PBEsol run on (112̄0)-oriented rhombohedral FeCo₂Ni surface (space group R3m), 3.7 Å film finished: ⟨dNN⟩ = 2.319 Å, slab thickness between the outermost nuclei = 2.360 Å, shortest nearest-neighbor distance = 2.223 Å
PBEsol run on triclinic InGa₆Sb₇ (space group P1), neutral In-on-Sb antisite defect (InSb) (site 7 of 7), 28-atom cell, from the pure elements (remark: doubtful) finished: defect formation energy = 1.22 eV